m-ZrO2(-111) hydroxylated with 4.5 bridging OH nm⁻², reaction O-H* + HfCp(NMe2)3 → O-Hf(C5H5)(NMe2)2* + HNMe2 (HfCp(NMe2)3 = (cyclopentadienyl)tris(dimethylamido)hafnium), simulation cell cross-section 1.33 nm² by optB88-vdW//r2SCAN+rVV10 (remark: not checked against measurements) -> adsorbed-product state energy with respect to the isolated reactants -3.97 eV, reaction energy from the separated reactants to the separated products -2.56 eV, product desorption energy 1.40 eV
the reaction CH2CCHC(CH2)O* + O* → CH2C(O)CHCCH* + OH* on Mo(110) by optB88-vdW//rev-vdW-DF2 (remark: not checked against measurements) -> reaction energy at infinite separation of the adsorbed species 0.36 eV
(2×1) Si(100) with H on every dimer atom, one each, etch step (*Ge)(*Si)(*SiH)SiH + H(g) → (*Ge)(*SiH)SiH2 + *Si• (H• breaking the Si-Si back bond; Ge in place of one of the site's Si neighbours), 1.18 nm^2 surface supercell by rev-vdW-DF2//r2SCAN+rVV10 (remark: not checked against measurements) -> reaction energy from the separated reactants to the product -1.11 eV
SiOCH, modeled as methylated amorphous SiO2 with 2.8 Si-CH3 and 1.4 OH per nm², reaction O-H* + Hf(NMe2)4 → O-Hf(NMe2)3* + HNMe2 (Hf(NMe2)4 = tetrakis(dimethylamido)hafnium), simulation cell cross-section 1.45 nm² by rev-vdW-DF2//r2SCAN+rVV10 (remark: not checked against measurements; one patch of a glass that a learned potential made; the slab may have a lower form) -> adsorbed-product state energy with respect to the isolated reactants -2.21 eV, reaction energy from the separated reactants to the separated products -1.50 eV, product desorption energy 0.71 eV
fragmentation of surface-bound CHNH into surface-bound CH and NH on the silicon-terminated (10-11) face of MoSi2 in its hexagonal form by optB88-vdW//rev-vdW-DF2 (remark: not checked against measurements) -> reaction energy at infinite separation of the adsorbed species -0.34 eV
elementary step NH2* → NH* + H* on the Si-terminated (011) surface of PtSi (axes b < a < c) by optB88-vdW//rev-vdW-DF2 (remark: not checked against measurements; the surface itself rearranges) -> reaction energy at infinite separation of the adsorbed species 0.67 eV
the reaction AlCl4* → AlCl3* + Cl* on Al-terminated Al3Ta(110) by RPBE//rev-vdW-DF2 (remark: this method puts whole depositions too far uphill) -> reaction energy at infinite separation of the adsorbed species -0.34 eV
SiO* ⟶ O* + Si* dissociation on the Si-terminated (110) facet of Mo3Si by r2SCAN+rVV10//rev-vdW-DF2 (remark: not checked against measurements) -> reaction energy at infinite separation of the adsorbed species 0.24 eV
the reaction cyclo[C(CHCH)CHCHCHCHCH]* → cyclo[C(CHC)CHCHCHCHCH]* + H* on Ru(10-15) by RPBE//rev-vdW-DF2 (remark: not checked against measurements) -> reaction energy at infinite separation of the adsorbed species -0.37 eV
amorphous Al2O3 with 7.2 OH per nm², reaction OH* + EtSH → SEt* + H2O (EtSH = ethanethiol), 1.11 nm² cell by ωB97M-V//r2SCAN+rVV10 (remark: not checked against measurements; one patch of a glass that a learned potential made; other bonds change too; the slab has a lower form) -> adsorbed-product state energy with respect to the isolated reactants -0.07 eV, reaction energy from the separated reactants to the separated products 0.98 eV, product desorption energy 1.05 eV
reaction Ir(acac)3* + H* → Ir(acac)2* + Hacac* on Ir(111), Hacac: acetylacetone (enol), acac: acetylacetonate by r2SCAN+rVV10//rev-vdW-DF2 (remark: this method puts whole depositions too far uphill) -> reaction energy at infinite separation of the adsorbed species -1.02 eV
SiOCN glass (H atomic fraction 11%, model stoichiometry Si40O40N18C10H14), reaction Si-N + NH3 → Si-NH2 + H-N of one molecule with one Si-N bond, a single 1.77 Å bond taken as typical, Si under attack has 1 Si–O and 3 Si–N bonds, leaving N bridges 3 Si with angles of 119° and 122° to the attacked bond by r2SCAN+rVV10 (remark: this method missed its lab check on reaction energies; the glass is a bond-switching model) -> reaction energy relative to the gas-phase molecule and the pristine glass (negative = exothermic) 1.20 eV